HSE06 with spin-orbit coupling where it matters, at 300 K run on HgSnAs₂ (I-42d, no. 122) finished: hole density-of-states effective mass (HSE06) = 0.47 mₑ
HSE06 with spin-orbit coupling where it matters, at 300 K run on defect chalcopyrite cadmium indium telluride (I-4, no. 82), carriers: holes finished: hole density-of-states effective mass (HSE06) = 0.46 mₑ
HSE06 with spin-orbit coupling where it matters, at 300 K run on AgIn₃P₂Se₂ (P-4m2, no. 115) finished: hole density-of-states effective mass (HSE06) = 0.67 mₑ
HSE06 with spin-orbit coupling where it matters, at 300 K run on ordered Ba₀.₈Ca₀.₂TiO₃ (P4/mmm, no. 123) finished: hole density-of-states effective mass (HSE06) = 3.52 mₑ
HSE06 with spin-orbit coupling where it matters, at 300 K run on ZnAlON (Pmc21) finished: hole density-of-states effective mass (HSE06) = 1.63 mₑ
HSE06 with spin-orbit coupling where it matters, at 300 K run on Cd2Si2As3P (C2) finished: hole density-of-states effective mass (HSE06) = 0.33 mₑ
HSE06 with spin-orbit coupling where it matters, at 300 K run on potassium tellurate(IV) (K₂TeO₃) (P-3, no. 147) finished: hole density-of-states effective mass (HSE06) = 3.19 mₑ
HSE06 with spin-orbit coupling where it matters, at 300 K run on Ag₂MgSnS₄ (P-42m, no. 111) finished: hole density-of-states effective mass (HSE06) = 1.59 mₑ
HSE06 with spin-orbit coupling where it matters, at 300 K run on chalcopyrite zinc silicon diphosphide (I-42d, no. 122) finished: hole density-of-states effective mass (HSE06) = 0.50 mₑ
HSE06 run on Hg₃SbI₂Cl (Pm, no. 6) finished: hole density-of-states effective mass (HSE06) = 0.59 mₑ, m*_DOS,e (HSE06) = 0.23 mₑ, valence band complexity factor Nv*K* from HSE06 = 2.8, mh* in the lightest direction (HSE06) = 0.11 mₑ, HSE06 hole effective mass along the heaviest direction = 3.14 mₑ, minimum vertical separation between the two highest valence bands near the VBM (HSE06) = 0.29 eV
HSE06 run on ordered Ga₀.₂₅Al₀.₇₅N (Pm, no. 6) finished: hole density-of-states effective mass (HSE06) = 2.47 mₑ, valence band complexity factor Nv*K* from HSE06 = 1.7, mh* in the lightest direction (HSE06) = 1.36 mₑ, HSE06 hole effective mass along the heaviest direction = 3.10 mₑ, minimum vertical separation between the two highest valence bands near the VBM (HSE06) = 0.01 eV, assured hole Fermi surface complexity factor (HSE06) = 1.7
HSE06 with spin-orbit coupling where it matters, at 300 K run on barium hexaselenodiphosphate(IV) (Ba₂P₂Se₆) (P2₁/c, no. 14) finished: hole density-of-states effective mass (HSE06) = 3.47 mₑ, m*_DOS,e (HSE06) = 2.49 mₑ
HSE06 with spin-orbit coupling where it matters, at 300 K run on sodium yttrium sulfide (NaYS₂) (R-3m, no. 166) finished: hole density-of-states effective mass (HSE06) = 1.26 mₑ
HSE06 with spin-orbit coupling where it matters, at 300 K run on Rb₃BP₂ (C2/c, no. 15) finished: hole density-of-states effective mass (HSE06) = 3.33 mₑ
HSE06 with spin-orbit coupling where it matters, at 300 K run on AgGa2AsSe2 (I-4m2) finished: hole density-of-states effective mass (HSE06) = 0.41 mₑ
HSE06 with spin-orbit coupling where it matters, at 300 K run on ordered Mg₀.₂₅Zn₀.₇₅O (Cm, no. 8) finished: hole density-of-states effective mass (HSE06) = 2.72 mₑ, m*_DOS,e (HSE06) = 0.28 mₑ
HSE06 run on La2GaN3 (C2/c) finished: hole density-of-states effective mass (HSE06) = 1.33 mₑ, valence band complexity factor Nv*K* from HSE06 = 1.5, mh* in the lightest direction (HSE06) = 0.50 mₑ, HSE06 hole effective mass along the heaviest direction = 2.40 mₑ, minimum vertical separation between the two highest valence bands near the VBM (HSE06) = 0.08 eV, assured hole Fermi surface complexity factor (HSE06) = 1.5
HSE06 with spin-orbit coupling where it matters, at 300 K run on ZrSeS₂ (P2₁/m, no. 11) finished: hole density-of-states effective mass (HSE06) = 0.91 mₑ
HSE06 with spin-orbit coupling where it matters, at 300 K run on inverse spinel dizinc stannate (Imma, no. 74) finished: hole density-of-states effective mass (HSE06) = 6.73 mₑ
HSE06 run on half-Heusler ThPtSn finished: hole density-of-states effective mass (HSE06) = 1.22 mₑ, valence band complexity factor Nv*K* from HSE06 = 4.0, mh* in the lightest direction (HSE06) = 0.49 mₑ, HSE06 hole effective mass along the heaviest direction = 0.49 mₑ, minimum vertical separation between the two highest valence bands near the VBM (HSE06) = 0.00 eV, assured hole Fermi surface complexity factor (HSE06) = 1.9
HSE06 with spin-orbit coupling where it matters, at 300 K run on Ga5P3Se3 (Pmm2), carriers: holes finished: hole density-of-states effective mass (HSE06) = 1.53 mₑ
HSE06 with spin-orbit coupling where it matters, at 300 K run on ZnAlAsS (R3m, no. 160), carriers: holes finished: hole density-of-states effective mass (HSE06) = 0.54 mₑ
HSE06 with spin-orbit coupling where it matters, at 300 K run on ZrSnO3 (R-3) finished: hole density-of-states effective mass (HSE06) = 0.57 mₑ
HSE06 with spin-orbit coupling where it matters, at 300 K run on In₂TeS₄ (I4/m, no. 87) finished: hole density-of-states effective mass (HSE06) = 5.70 mₑ, m*_DOS,e (HSE06) = 0.82 mₑ